{"compound": "CdZn3Se4", "space_group": "R3m", "system": "+2.4% biaxial strain in the (11-20) plane", "method": "BLYP", "strain energy [meV per atom]": 8.547, "mean in-plane stress σ∥ (positive = tensile) [GPa]": 2.161}
{"compound": "TiAl3", "space_group": "Fmmm", "lab value": "TiAl3 (I4/mmm): density 3.3 g/cm³", "method": "r2SCAN meta-GGA", "length of lattice vector a [Å]": 5.406, "unit-cell edge length b [Å]": 5.407, "c lattice constant [Å]": 8.566, "density ρ [g/cm^3]": 3.417, "mean nearest-neighbour distance [Å]": 2.703, "mean Ti–neighbor distance (12 nearest neighbors) [Å]": 2.815}
{"compound": "trigonal TiMoSi₃C₅", "space_group": "P3m1, no. 156", "method": "HSE06 hybrid DFT", "remark": "doubtful: it includes the strain energy of another functional's geometry", "formation enthalpy [eV per atom]": 0.0}
{"compound": "rhombohedral LaAgAu₃In", "space_group": "R3m, no. 160", "method": "HSE06 hybrid DFT", "formation enthalpy [eV per atom]": -0.5}
{"compound": "rhombohedral Al₃B₂P₄Sb", "space_group": "R3m, no. 160", "method": "MACE-MPA-0 (machine-learned potential)", "remark": "without LO-TO splitting", "highest optical phonon frequency at Γ [1/cm]": 561}
{"compound": "ZrTiMoCu", "space_group": "F-43m", "method": "MS-PBEl", "formation enthalpy [eV per atom]": -0.1}
{"compound": "rhombohedral In₂Al₃P₄Sb", "space_group": "R3m, no. 160", "method": "DFT (PBEsol)", "computed lowest direct band-gap energy E_dir [eV]": 0.522}
{"compound": "rhombohedral Ca₂NF", "space_group": "R3̄m, no. 166", "method": "r2SCAN meta-GGA", "remark": "without LO-TO splitting", "highest optical phonon frequency at Γ [1/cm]": 487}
{"compound": "monoclinic Cd₄SeTe₃", "space_group": "Pm, no. 6", "system": "-0.5% biaxial strain in the (001) plane", "method": "PET-OMAD-S (machine-learned potential)", "mean atomic volume [A^3/atom]": 33}
{"compound": "As2Te2Se", "space_group": "Immm", "method": "r²SCAN+SOC", "electronic density of states near the Fermi level (within about 0.2 eV) [states/eV per atom]": 0.452}
{"compound": "rhombohedral YNiGa₂", "space_group": "R3̄m, no. 166", "method": "DFT (PBEsol)", "computed band-gap energy [eV]": 0.0}
{"compound": "tetragonal Mg₃Cu₂In", "space_group": "P4/mmm, no. 123", "system": "+0.75% biaxial strain in the (001) plane", "method": "HSE06 hybrid DFT", "remark": "doubtful: this method may have relaxed the cell to another structure than the given one", "strain energy [meV per atom]": 0.798, "mean in-plane stress σ∥ (positive = tensile) [GPa]": 0.858}
{"compound": "rhombohedral Cs₂FBr", "space_group": "R3̄m, no. 166", "method": "DFT (PBEsol)", "wavenumber of the lowest-lying optical phonon at the Brillouin zone centre (negative if imaginary) [1/cm]": 46.37}
{"compound": "monoclinic Rb₂LaBiTe₂S₂", "space_group": "P2/m, no. 10", "method": "r2SCAN meta-GGA", "average ε∞": 6.325, "direction-averaged n(0)": 2.515}
{"compound": "monoclinic Au₂CuSn", "space_group": "Pm, no. 6", "method": "DFT-LDA", "electronic density of states near the Fermi level (within about 0.2 eV) [states/eV per atom]": 0.325}
{"compound": "monoclinic ZnMoO₄", "space_group": "P2₁/c, no. 14", "lab value": "ZnMoO4 (wolframite, P2/c): band gap 3.22 eV", "method": "r²SCAN+D3(BJ)", "computed lowest direct band-gap energy E_dir [eV]": 4.619}
{"compound": "orthorhombic Ni₂AuCu", "space_group": "Cmmm, no. 65", "method": "PET-OMat-S (machine-learned potential)", "Voigt–Reuss–Hill shear modulus [GPa]": 53.94, "Hill Young's modulus EH [GPa]": 146.3, "ν_VRH": 0.356, "longitudinal sound velocity vl (polycrystalline) [km/s]": 4.455, "polycrystalline shear wave velocity [km/s]": 2.104, "Debye characteristic temperature from elastic data [K]": 300.8}
{"compound": "tetragonal RbLiWO₄", "space_group": "I4̄, no. 82", "method": "DFT-LDA", "formation enthalpy [eV per atom]": -2.5}
{"compound": "monoclinic Sc₄HfTiIr₆", "space_group": "C2/m, no. 12", "system": "+0.5% biaxial strain in the (100) plane", "method": "r2SCAN meta-GGA", "wavenumber of the lowest-lying optical phonon at the Brillouin zone centre (negative if imaginary) [1/cm]": 57.62}
{"compound": "rhombohedral Ca₂AsI", "space_group": "R3m, no. 160", "method": "MS2", "computed band-gap energy [eV]": 1.9}
{"compound": "monoclinic Ga₂AlPTe₃", "space_group": "Cm, no. 8", "method": "HSE06 hybrid DFT", "remark": "doubtful", "conduction-band effective mass [m_0]": 0.28}
{"compound": "tetragonal MgHg₂ZnSe₄", "space_group": "P4̄2m, no. 111", "method": "DFT (PBEsol)", "wavenumber of the lowest-lying optical phonon at the Brillouin zone centre (negative if imaginary) [1/cm]": 18.80}
{"compound": "Li3Lu2ScTe6", "space_group": "P-31m", "method": "DFT (PBEsol)", "mean atomic volume [A^3/atom]": 26}
{"compound": "LiMg", "space_group": "P-6m2", "method": "AM05", "electronic density of states near the Fermi level (within about 0.2 eV) [states/eV per atom]": 0.482, "direction-averaged ωp [eV]": 6.927, "bare in-plane plasma frequency ωp,ab [eV]": 7.331, "Drude plasma energy ħω_p along the c axis [eV]": 6.040, "product of resistivity and electron mean free path, averaged over directions [10⁻¹⁶ Ω m²]": 9.474, "resistivity–mean free path product in the basal plane [10⁻¹⁶ Ω m²]": 8.432}